rhombohedral GdBiTe3 (R3m, rhombohedral) by r2SCAN+rVV10 shifted to the HSE06 gap -> no(589 nm) 4.70, refractive index along the c axis at 589 nm 4.94
triclinic GeAs2O7 (P-1, triclinic) by r2SCAN shifted to the HSE06 gap -> refractive index n at 43° from [010] (λ = 589 nm) 1.74, refractive index at 589 nm at 28° to the c axis 1.77, n (λ = 589 nm, E at 43° to a) 1.77